Simulation summary

heavily N-doped 4H-SiC (P6_3mc) with 2.78% substitution on the C sublattice (1.3×10²¹ cm⁻³), periodic array of neutral dopants, site beside 4 Si (hexagonal), at the undoped r2SCAN lattice, site symmetry 3m, no spin-orbit coupling
functional: TASK on r²SCAN geometries
remark: the same calculation in HSE06 missed its lab check; another form is close in energy, and other methods may prefer it
rigid-band optical mass m*_opt along c of the undoped crystal at matched electron density: 0.631 m_e
rigid-band optical mass m*_opt perpendicular to c of the undoped crystal at matched electron density: 0.369 m_e

P-4m2 phase of Si3Ge with tellurium substituted for 2.08% of its silicon atoms (7.5×10²⁰ dopants per cm³), ordered alloy, periodic array of neutral dopants, site beside 2 Si and 2 Ge, at the undoped r2SCAN lattice, site symmetry mm2, no spin-orbit coupling
functional: LAK on r²SCAN geometries
remark: the same calculation in HSE06 missed its lab check; another form is close in energy, and other methods may prefer it
rigid-band optical mass m*_opt along c of the undoped crystal at matched electron density: 0.508 m_e
rigid-band optical mass m*_opt perpendicular to c of the undoped crystal at matched electron density: 0.457 m_e

2H-WSe2 (P63/mmc) with As on 2.08% of the Se sites (6.7×10²⁰ cm⁻³), bulk layered crystal, periodic array of neutral dopants, at the undoped r2SCAN+rVV10 lattice, no spin-orbit coupling
functional: r²SCAN on r²SCAN+rVV10 geometries
remark: the same calculation in HSE06 missed its lab check
optical (conductivity) effective mass of holes in the c direction (undoped host, RBA, same carrier density): 1.19 m_e
optical effective mass perpendicular to the c axis of the undoped host in the rigid-band approximation at the same hole concentration: 0.754 m_e

Zn-site-doped InGaZnO4 (R3m, Si/(Si + Zn) = 6.25 at.%, N_Si = 7.7×10²⁰ cm⁻³), crystal with Ga and Zn in separate layers, periodic array of neutral dopants, at the undoped r2SCAN lattice, site symmetry m, no spin-orbit coupling
functional: TASK on r²SCAN geometries
remark: the same calculation in HSE06 missed its lab check
rigid-band optical mass m*_opt along c of the undoped crystal at matched electron density: 0.655 m_e
rigid-band optical mass m*_opt perpendicular to c of the undoped crystal at matched electron density: 0.456 m_e

2H-WS2 (space group P63/mmc) with As replacing 2.08% of the S atoms (7.7×10²⁰ cm⁻³), bulk layered crystal, periodic array of neutral dopants, at the undoped r2SCAN+rVV10 lattice, no spin-orbit coupling
functional: HSE06 on r²SCAN+rVV10 geometries
remark: this method missed its lab check
optical (conductivity) effective mass of holes in the c direction (undoped host, RBA, same carrier density): 0.889 m_e
optical effective mass perpendicular to the c axis of the undoped host in the rigid-band approximation at the same hole concentration: 0.682 m_e

InGaZnO4 in the R3m structure with 11.1% Sn occupancy of the Ga positions (dopant density 1.4×10²¹ cm⁻³), crystal with Ga and Zn in separate layers, periodic array of neutral dopants, at the undoped r2SCAN lattice, no spin-orbit coupling
functional: HSE06 on r²SCAN geometries
remark: this method missed its lab check
rigid-band optical mass m*_opt along c of the undoped crystal at matched electron density: 0.534 m_e
rigid-band optical mass m*_opt perpendicular to c of the undoped crystal at matched electron density: 0.424 m_e

InGaZnO4 in the R3m structure with 11.1% Zr occupancy of the Zn positions (dopant density 1.4×10²¹ cm⁻³), crystal with Ga and Zn in separate layers, periodic array of neutral dopants, at the undoped r2SCAN lattice, no spin-orbit coupling
functional: r²SCAN
remark: the same calculation in HSE06 missed its lab check
rigid-band optical mass m*_opt along c of the undoped crystal at matched electron density: 1.01 m_e
rigid-band optical mass m*_opt perpendicular to c of the undoped crystal at matched electron density: 0.540 m_e

4H-SiC (P63mc) with Sb on 2.78% of the Si sites (1.3×10²¹ cm⁻³), periodic array of neutral dopants, site beside 4 C (quasi-cubic), at the undoped r2SCAN lattice, site symmetry 3m, no spin-orbit coupling
functional: HSE06 on r²SCAN geometries
remark: this method missed its lab check; another form is close in energy, and other methods may prefer it
rigid-band optical mass m*_opt along c of the undoped crystal at matched electron density: 0.695 m_e
rigid-band optical mass m*_opt perpendicular to c of the undoped crystal at matched electron density: 0.365 m_e

GaN (space group P63mc) doped with 1.2×10²¹ cm⁻³ Se (2.78% of the N sublattice), periodic array of neutral dopants, at the undoped r2SCAN lattice, no spin-orbit coupling
functional: LAK on r²SCAN geometries
remark: the same calculation in HSE06 missed its lab check
rigid-band optical mass m*_opt along c of the undoped crystal at matched electron density: 0.427 m_e
rigid-band optical mass m*_opt perpendicular to c of the undoped crystal at matched electron density: 0.478 m_e

ZnO (space group P6_3mc) doped with 8.8×10²⁰ cm⁻³ of F replacing 2.08% of the O atoms, periodic array of neutral dopants, at the undoped r2SCAN lattice, no spin-orbit coupling
functional: TASK on r²SCAN geometries
remark: the same calculation in HSE06 missed its lab check
rigid-band optical mass m*_opt along c of the undoped crystal at matched electron density: 0.420 m_e
rigid-band optical mass m*_opt perpendicular to c of the undoped crystal at matched electron density: 0.439 m_e

P-4m2 phase of Si3Ge with gallium substituted for 3.12% of its germanium atoms (3.8×10²⁰ dopants per cm³), ordered alloy, periodic array of neutral dopants, at the undoped r2SCAN lattice, no spin-orbit coupling
functional: TASK on r²SCAN geometries
remark: the same calculation in HSE06 missed its lab check
optical (conductivity) effective mass of holes in the c direction (undoped host, RBA, same carrier density): 0.293 m_e
optical effective mass perpendicular to the c axis of the undoped host in the rigid-band approximation at the same hole concentration: 0.296 m_e

GaN (space group P63mc) doped with 1.2×10²¹ cm⁻³ Sn (2.78% of the Ga sublattice), periodic array of neutral dopants, at the undoped r2SCAN lattice, no spin-orbit coupling
functional: TASK on r²SCAN geometries
remark: the same calculation in HSE06 missed its lab check
rigid-band optical mass m*_opt along c of the undoped crystal at matched electron density: 0.409 m_e
rigid-band optical mass m*_opt perpendicular to c of the undoped crystal at matched electron density: 0.465 m_e

ZnO (space group P63mc) doped with 1.2×10²¹ cm⁻³ Zr (2.78% of the Zn sublattice), periodic array of neutral dopants, at the undoped r2SCAN lattice, no spin-orbit coupling
functional: r²SCAN
remark: the same calculation in HSE06 missed its lab check
rigid-band optical mass m*_opt along c of the undoped crystal at matched electron density: 0.551 m_e
rigid-band optical mass m*_opt perpendicular to c of the undoped crystal at matched electron density: 0.573 m_e

P-4m2 phase of Si3Ge with bismuth substituted for 2.08% of its germanium atoms (2.5×10²⁰ dopants per cm³), ordered alloy, periodic array of neutral dopants, at the undoped r2SCAN lattice, no spin-orbit coupling
functional: LAK on r²SCAN geometries
remark: the same calculation in HSE06 missed its lab check
rigid-band optical mass m*_opt along c of the undoped crystal at matched electron density: 0.359 m_e
rigid-band optical mass m*_opt perpendicular to c of the undoped crystal at matched electron density: 0.515 m_e

P-4m2 phase of Si3Ge with gallium substituted for 2.08% of its germanium atoms (2.5×10²⁰ dopants per cm³), ordered alloy, periodic array of neutral dopants, at the undoped r2SCAN lattice, no spin-orbit coupling
functional: LAK on r²SCAN geometries
remark: the same calculation in HSE06 missed its lab check
optical (conductivity) effective mass of holes in the c direction (undoped host, RBA, same carrier density): 0.330 m_e
optical effective mass perpendicular to the c axis of the undoped host in the rigid-band approximation at the same hole concentration: 0.332 m_e

Si3Ge (P-4m2) with In on 1.56% of the Ge sites (1.9×10²⁰ cm⁻³), ordered alloy, periodic array of neutral dopants, at the undoped r2SCAN lattice, no spin-orbit coupling
functional: r²SCAN
remark: the same calculation in HSE06 missed its lab check
optical (conductivity) effective mass of holes in the c direction (undoped host, RBA, same carrier density): 0.312 m_e
optical effective mass perpendicular to the c axis of the undoped host in the rigid-band approximation at the same hole concentration: 0.317 m_e

Si3Ge (P-4m2) containing 1.5×10²¹ Sb atoms/cm³ in place of 4.17% of the Si atoms, ordered alloy, periodic array of neutral dopants, site beside 2 Si and 2 Ge, at the undoped r2SCAN lattice, site symmetry mm2, no spin-orbit coupling
functional: HSE06 on r²SCAN geometries
remark: this method missed its lab check; another form is close in energy, and other methods may prefer it
rigid-band optical mass m*_opt along c of the undoped crystal at matched electron density: 0.470 m_e
rigid-band optical mass m*_opt perpendicular to c of the undoped crystal at matched electron density: 0.435 m_e

InGaZnO4 in the R3m structure with 25% Hf occupancy of the In positions (dopant density 3.1×10²¹ cm⁻³), crystal with Ga and Zn in separate layers, periodic array of neutral dopants, at the undoped r2SCAN lattice, no spin-orbit coupling
functional: TASK on r²SCAN geometries
remark: the same calculation in HSE06 missed its lab check
rigid-band optical mass m*_opt along c of the undoped crystal at matched electron density: 1.07 m_e
rigid-band optical mass m*_opt perpendicular to c of the undoped crystal at matched electron density: 0.549 m_e

GaN (space group P6_3mc) doped with 9.2×10²⁰ cm⁻³ of Si replacing 2.08% of the Ga atoms, periodic array of neutral dopants, at the undoped r2SCAN lattice, no spin-orbit coupling
functional: TASK on r²SCAN geometries
remark: the same calculation in HSE06 missed its lab check
rigid-band optical mass m*_opt along c of the undoped crystal at matched electron density: 0.374 m_e
rigid-band optical mass m*_opt perpendicular to c of the undoped crystal at matched electron density: 0.425 m_e

ZnO (space group P6_3mc) doped with 5.9×10²⁰ cm⁻³ of Zr replacing 1.39% of the Zn atoms, periodic array of neutral dopants, at the undoped r2SCAN lattice, no spin-orbit coupling
functional: LAK on r²SCAN geometries
remark: the same calculation in HSE06 missed its lab check
rigid-band optical mass m*_opt along c of the undoped crystal at matched electron density: 0.458 m_e
rigid-band optical mass m*_opt perpendicular to c of the undoped crystal at matched electron density: 0.475 m_e

4H-SiC (P63mc) with P on 6.25% of the Si sites (3.0×10²¹ cm⁻³), periodic array of neutral dopants, site beside 4 C (quasi-cubic), at the undoped r2SCAN lattice, site symmetry 3m, no spin-orbit coupling
functional: HSE06 on r²SCAN geometries
remark: this method missed its lab check; another form is close in energy, and other methods may prefer it
rigid-band optical mass m*_opt along c of the undoped crystal at matched electron density: 1.37 m_e
rigid-band optical mass m*_opt perpendicular to c of the undoped crystal at matched electron density: 0.377 m_e

heavily B-doped 4H-SiC (P6_3mc) with 6.25% substitution on the Si sublattice (3.0×10²¹ cm⁻³), periodic array of neutral dopants, site beside 4 C (hexagonal), at the undoped r2SCAN lattice, site symmetry 3m, no spin-orbit coupling
functional: TASK on r²SCAN geometries
remark: the same calculation in HSE06 missed its lab check; another form is close in energy, and other methods may prefer it
optical (conductivity) effective mass of holes in the c direction (undoped host, RBA, same carrier density): 1.02 m_e
optical effective mass perpendicular to the c axis of the undoped host in the rigid-band approximation at the same hole concentration: 1.11 m_e

InGaZnO4 in the R3m structure with 25% Y occupancy of the Zn positions (dopant density 3.1×10²¹ cm⁻³), crystal with Ga and Zn in separate layers, periodic array of neutral dopants, at the undoped r2SCAN lattice, no spin-orbit coupling
functional: LAK on r²SCAN geometries
remark: the same calculation in HSE06 missed its lab check
rigid-band optical mass m*_opt along c of the undoped crystal at matched electron density: 0.960 m_e
rigid-band optical mass m*_opt perpendicular to c of the undoped crystal at matched electron density: 0.555 m_e

W-doped SnO2 (P42/mnm, 4.17% of Sn sites substituted, 1.1×10²¹ cm⁻³), periodic array of neutral dopants, at the undoped r2SCAN lattice, no spin-orbit coupling
functional: HSE06 on r²SCAN geometries
remark: this method missed its lab check; dopant states pin the Fermi level, so the carrier count is an estimate
rigid-band optical mass m*_opt along c of the undoped crystal at matched electron density: 0.310 m_e
rigid-band optical mass m*_opt perpendicular to c of the undoped crystal at matched electron density: 0.382 m_e